DFT results

When Sn$_{2}$ZnCdO$_{6}$ (space group R3, No. 146) (R3 order with 54% unlike pairs) is calculated with r2SCAN+rVV10, the electron effective mass m* is 0.21 m0.

We ran PET-OMat-S (machine-learned potential) on Nb2VRe (space group P2/m) (+1% uniaxial strain along [010]) (remark: without LO-TO splitting) and found that its highest Γ-point phonon frequency is 281 1/cm.

We ran LDA on gallium(III) antimonide (GaSb) (-2% biaxial strain in the (001) plane) and found that its lowest optical phonon frequency at Γ (imaginary shown as negative) is 236.3 1/cm.

We ran PBEsol on Zn4InScO7 (space group P63/mmc) and found that its calculated band gap is 1.1 eV.

When AlGaYN$_{3}$ (space group Cm, No. 8) (-1.5% uniaxial strain along [001]) is calculated with HSE06@PBE, the calculated band gap is 3.6 eV.

We ran PBEsol on RuPdGeSi (space group Pmn21) and found that its average volume per atom is 14 Å3/atom.

We ran PET-OMat-S+D3(BJ) (machine-learned potential) on AlB$_{3}$N$_{4}$ (space group Imm2, No. 44) and found that its average volume per atom is 10 Å3/atom.

When B1 caesium chloride (at 3 GPa) is calculated with PBEsol, the relative permittivity ε$_{r}$ (electronic contribution, averaged over directions) is 2.721, the polarization-averaged long-wavelength refractive index is 1.649 and the optical anisotropy Δn (n$_{e}$ − n$_{o}$) is 0.000. In experiments on CsCl (Pm-3m) at ambient pressure, the electronic permittivity is 2.63 (290 K). In experiments on CsCl (rock-salt, Fm-3m) at ambient pressure, the refractive index is 1.534 (at 589 nm, high-temperature phase).

We ran PBE on Zn$_{2}$Pb$_{4}$SeTe$_{5}$ (space group Pm, No. 6) (-1.6% biaxial strain in the (010) plane) and found that its lattice constant a is 7.648 Å, its cell length b is 4.500 Å, its unit cell dimension c is 12.14 Å, its density is 6.870 g/cm³, its ⟨d$_{NN}$⟩ is 2.842 Å and its minimum first-shell distance around Zn is 2.589 Å.

When NiZrHf$_{2}$Si$_{4}$ (space group Pm, No. 6) is calculated with r²SCAN, the formation energy from the elements is -0.6 eV atom⁻¹.

When HgMg$_{7}$Se$_{6}$Te$_{2}$ (space group Amm2, No. 38) is calculated with PBE0@PBE, the calculated E$_{g}$^dir is 3.000 eV.

When SnTi$_{2}$PbO$_{6}$ (space group P4/mmm, No. 123) is calculated with PBE, the average volume per atom is 12 Å3/atom.

We ran PBEsol on ordered AlP$_{0.25}$Sb$_{0.75}$ (space group Pmm2, No. 25) (+2% biaxial strain in the (001) plane, other dimensions held) and found that its lowest optical phonon frequency at Γ (imaginary shown as negative) is 61.83 1/cm.

When cadmium dichloride (CdCl$_{2}$) (space group Fm-3m, No. 225) is calculated with PBE (remark: doubtful: it includes the strain energy of another functional's geometry), the E − E(R-3m) is 221.1 meV per atom.

When rhombohedral BiAlO3 (space group R3c) (-2% biaxial strain in the (0001) plane) is calculated with PBEsol, the calculated band gap is 2.8 eV.

When ZrV (space group Pm-3m, No. 221) is calculated with PBEsol, the average volume per atom is 18 Å3/atom.

When Ir3NiSi8 (space group R-3m) is calculated with PET-OMat-S (machine-learned potential), the formation energy from the elements is -0.5 eV atom⁻¹.

We ran PBE on MoNa$_{2}$Cl$_{3}$Br$_{3}$ (space group R3m, No. 160) and found that its density is 2.936 g/cm³, its ⟨d$_{NN}$⟩ is 2.566 Å, its lattice constant a is 7.258 Å, its unit cell dimension c is 18.15 Å and its mean bond length between the Na site and its 12 nearest neighbours is 3.660 Å.

When rock-salt sodium bromide is calculated with HSE06+D3(BJ), the calculated E$_{g}$^dir is 5.293 eV. In the lab, it shows a band gap of 7.5 eV (rock-salt, approximate).

We ran WC on NiRhFe$_{2}$ (space group P4/mmm, No. 123) (+1.5% uniaxial strain along [001]) and found that its calculated band gap is 0.0 eV.

When ordered Ta$_{0.5}$Nb$_{0.5}$B (space group Amm2, No. 38) (+0.75% shear strain between [001] and [100]) is calculated with PBEsol, the ⟨d$_{NN}$⟩ is 2.129 Å, the minimum first-shell distance around Nb is 2.386 Å and the longest Nb bond length in the first coordination shell is 2.557 Å.

When Na3V6N11 (space group P4bm) (+2.4% biaxial strain in the (100) plane) is calculated with r²SCAN, the electron effective mass m* is 1.73 m0.

When TlInAs2 (space group P4/mmm) is calculated with LDA, the DOS near E$_{F}$ (about ±0.2 eV) is 0.391 states/eV per atom and the average band velocity magnitude at E$_{F}$ is 8.060 10⁵ m/s.

We ran PBE on FeCo (space group Amm2, No. 38) and found that its calculated band gap is 0.0 eV. In experiments on FeCo (phase not stated), the band gap is 0 eV (metallic, no gap).